half-Heusler AuSnY by r²SCAN → magnetic moment 0.00 μ_B/atom
Be₅CNi in P4/mmm, tetragonal by PBE → magnetic moment 0.00 μ_B/atom
O₄VW in C2/m, monoclinic by r2SCAN+U → magnetic moment 0.00 μ_B/atom
MnGaRuO6 in P42nm by r²SCAN → magnetic moment 0.00 μ_B/atom
CsCl-type LuPd by r²SCAN → magnetic moment 0.00 μ_B/atom
F₄Li₂Mn in R3m, rhombohedral by PBE → magnetic moment 0.00 μ_B/atom
As₄PaRh₆ in P-6m2, hexagonal by r²SCAN → magnetic moment 0.00 μ_B/atom
Cl₃CrRb in C2/m, monoclinic by r²SCAN → magnetic moment 0.00 μ_B/atom
NiRh in I41/amd by PBE → magnetic moment 0.00 μ_B/atom
CsNaSn₂ in C2/c, monoclinic by PBE → magnetic moment 0.00 μ_B/atom
Ca₂InS₄Y in C2/m, monoclinic by HSEsol → magnetic moment 0.00 μ_B/atom
LiSe₄SiY in Pnma, orthorhombic by r2SCAN+rVV10 → magnetic moment 0.00 μ_B/atom